According to rev-vdW-DF2, the surface reaction Rh(acac)(CO)2* -> Rh(acac)(CO)* + CO* on the (211) surface of Rh precovered with 7.9 NH per nm² (1.78 nm² cell, acac: acetylacetonate) (remark: this method missed its lab check on clean surfaces' barriers; the barrier may be too high, as the path starts above the reactants' lowest state; the layer rearranges into a higher form than its reference, and a lower one may exist; it binds differently on the clean surface) has a difference in gas-referenced transition-state energy between the covered and clean surfaces (covered − clean) of 2.58 eV.

According to rev-vdW-DF2, the surface reaction CH3OH(ad) → CH2OH(ad) + H(ad) on ethylbenzene-modified Mo(321) (1.2 molecules nm⁻²) (1.67 nm² cell, PhEt: ethylbenzene) (remark: this method missed its lab check on clean surfaces' barriers; the clean surface's cell may differ in width) has a difference in gas-referenced transition-state energy between the covered and clean surfaces (covered − clean) of 0.13 eV.

At the optB88-vdW//rev-vdW-DF2 level, the reaction HCOOH* → COOH* + H* on Ru(0001) precovered with 1.3 (Cp) per nm² (1.59 nm² cell) (remark: the same calculation in rev-vdW-DF2 missed its lab check on clean surfaces' barriers; the clean surface's cell may differ in width) shows a difference in gas-referenced transition-state energy between the covered and clean surfaces (covered − clean) of 0.02 eV.

According to rev-vdW-DF2, the reaction Ir(CH2CHCH2)(CO)3* → Ir(CH2CHCH2)(CO)2* + CO* on Ir(111) precovered with 5.6 CO per nm² (1.61 nm² cell) (remark: this method missed its lab check on clean surfaces' barriers; the barrier may be far too high, as the path may not begin at the reactant's lowest pose; the clean surface's value is doubtful; it binds differently on the clean surface) has a difference in gas-referenced transition-state energy between the covered and clean surfaces (covered − clean) of 1.48 eV.

According to r2SCAN+rVV10//rev-vdW-DF2, SiH2Cl2* → SiH2Cl* + Cl* on Co/Si-terminated CoSi(100) with 1.9 EtCp/nm² preadsorbed (1.56 nm² of surface per periodic cell) (remark: the same calculation in rev-vdW-DF2 missed its lab check on clean surfaces' barriers; the barrier may be too high, as the path starts above the reactants' lowest state; the slab's lower magnetic state isn't used; the clean surface's value is doubtful; the clean surface's cell may differ in width) has a difference in gas-referenced transition-state energy between the covered and clean surfaces (covered − clean) of 0.18 eV.